{"compound": "monoclinic TaVO₅", "space_group": "P2/m, monoclinic", "system": "under 10 GPa pressure", "method": "PBEsol", "longest V bond length in the first coordination shell [Å]": 2.083, "change in cell volume [%]": -8.171}